We ran rev-vdW-DF2 on an ordered monolayer of the phosphonic acid C18H39O3P (R-PO(OH)2 → RPO3H* + H*, R = octadecyl, H* on a surface anion) on bare wurtzite ZnO(10-10) (3.98 molecules per nm², 2 per cell) (remark: a proton has passed between the heads, so the equation gives their average form) and found that its number of gauche dihedrals in the tail chains is 0 per cell, its average number of bonds to the surface is 1.5 per molecule and its average O(molecule)–Zn(surface) bond distance is 1.93 Å.
We ran rev-vdW-DF2 on an ordered monolayer of the aminosilane C12H29NSi (O-H* + R-SiMe2(NMe2) → O-SiMe2R* + HNMe2, R = octyl) on (0001) face of beta-Si₃N₄ covered with 6.0 OH and 6.0 NH per nm² (2 molecules per nm², 1 per cell) and found that its number of gauche dihedrals in the tail chains is 0 per cell, its average number of bonds to the surface is 1 per molecule and its adsorbate–surface Si–O bond length is 1.68 Å.